Calculated properties

Calculations on ordered In0.8Ga0.2P0.2As0.8 (space group Imm2, no. 44) (-0.8% uniaxial strain along [010]) with BEEF-vdW yield a computed band gap of 0.00 eV.

With HSE06+D3(BJ), we obtain for BiY3S4Se2 (space group Pm, no. 6) a shear modulus (Hill average) of 22.31 GPa, a Young's modulus (Hill average) of 56.87 GPa, a highest zone-centre vibration of the computed cell of 305.0 cm⁻¹, an energy of mixing from Bi2S2Se and Y2S2Se in the R-3m structure of 0.495 meV/atom and a Poisson's ratio (Hill average) of 0.275.

Calculations on TaSnSSe3 (space group P3m1) (+1.5% shear strain between [11-20] and [1-100]) with r²SCAN+D3(BJ) yield a mean distance to the nearest neighbour of 2.598 Å, a shortest distance from Se to its first shell of neighbours of 2.621 Å and a longest distance from Se to its first shell of neighbours of 2.668 Å.

Calculations on PdBaSe2O6 (space group C2/c, no. 15) with AM05 yield a formation energy of -1.24 eV per atom.

Calculations on Rh2LaSiAs (space group I4mm, no. 107) with r²SCAN+SOC yield a formation energy of -1.10 eV per atom.

With PBEsol, we obtain for RhNiAl2 (space group Cmmm) a lattice constant a of 5.877 Å, a lattice constant b of 5.903 Å, a lattice constant c of 2.898 Å, a density of 7.122 g/cm³ and a mean distance to the nearest neighbour of 2.537 Å.

With r²SCAN+SOC, we obtain for Mo3N (space group P-6m2, no. 187) a formation energy of -0.09 eV per atom.

Calculations on ordered Cd0.25Hg0.75S0.75Te0.25 (space group R3m, no. 160) with r²SCAN yield a volume of 28.1 Å³ per atom.

With BEEF-vdW, we obtain for GaRh2Mn (space group Fm-3m, no. 225) (+1.5% uniaxial strain along [001], other dimensions held) a computed band gap of 0.00 eV.

With HSE06+D3(BJ), we obtain for In2Bi2Se5 (space group P-3m1) a computed band gap of 0.00 eV.

Calculations on GeSb2SeTe3 (space group R3m) with vdW-DF2 (remark: without LO-TO splitting) yield a highest zone-center phonon of 167 cm⁻¹.

Calculations on Pt3Zr2Y (space group P4/mmm, no. 123) with PET-MAD-S 1.6 (machine-learned potential) yield a volume of 19.8 Å³ per atom.